Simulation summary

Within PBEsol, AsBr₆InRb₂ (space group R3̄, No. 148) is found to have a volume per atom of 34.2 Å³/atom. Within PBEsol, AuIrNi₆ (space group P4/mmm, No. 123) is found to have a N(E) within ~0.2 eV of EF of 1.687 states/eV per atom, a spin polarization around the Fermi energy of -23.72 %, a largest on-site spin moment of 0.496 μB, a magnetocrystalline anisotropy K per atom (K > 0 for an easy axis) of 0.426 meV/atom, a MCA energy density (+ easy axis, − easy plane) of 5.838 MJ/m³ and an orbital contribution to the magnetic moment of the most magnetic element of 0.017 μB. Within PBEsol, Co₃Pd₅ (space group P4/mmm, No. 123) (under biaxial strain of +1.5% in the (001) plane) is found to have a calculated electronic band gap of 0.00 eV. Pd₃SSe₄W (space group P3m1, No. 156) was studied in HSE12s, where its N(E) within ~0.2 eV of EF equals 0.331 states/eV per atom. Within PBEsol, Hf₂NiPtSi₄ (space group Pm, No. 6) (under biaxial strain of -0.75% in the (001) plane) is found to have a N(E) within ~0.2 eV of EF of 0.275 states/eV per atom, a strain energy Es of 1.119 meV/atom and an average in-plane normal stress (+ tensile, − compressive) of -1.717 GPa. Within r2SCAN, Ag₂Cu₃In (space group C2, No. 5) is found to have a formation energy per atom of 0.05 eV/atom. GeIr₄Si₃Zr₄ (space group Pm, No. 6) (ε_[100] = -4.5%, uniaxial) was studied in HSE06, where its volume per atom equals 15.7 Å³/atom. Al₇CoTa₂Ti₂ (space group Imm2, No. 44) was studied in r2SCAN, where its net spin moment equals 0.11 μB/atom. Within HSE06, InPt₂ (space group P6₃/mmc, No. 194) (at 15 GPa) is found to have a calculated electronic band gap of 0.00 eV. Au₂S₂SeSn (space group Cmc2₁, No. 36) was studied in PET-OMAD-S+D3(BJ) (machine-learned potential), where its formation energy per atom equals -0.12 eV/atom. Within HSE06+D3(BJ), alpha-Bi₂O₅Se (remark: doubtful) is found to have an electron band mass of 0.65 m₀. HfMnAuRh (space group F-43m) was studied in PBEsol, where its largest on-site spin moment equals 3.762 μB.